With RPBE, we obtain for Al$_3$Ta [I4/mmm] (D0₂₂, uniaxial deformation normal to (100) with the transverse lattice clamped) (remark: not checked against measurements; in r2SCAN an instability sets in before the peak) a uniaxial-strain ideal strength σ$_{ideal}$ at the first Cauchy stress maximum of 26.8 GPa and an engineering strain at the peak of the tensile stress–strain curve of 24 %.
With RPBE, we obtain for Co [P63/mmc] (in uniaxial strain normal to (10-10), lateral lattice held) (remark: not checked against measurements; in PBEsol an instability sets in before the peak) a uniaxial-strain ideal strength σ$_{ideal}$ at the first Cauchy stress maximum of 30.2 GPa and an engineering strain at the peak of the tensile stress–strain curve of 27 %.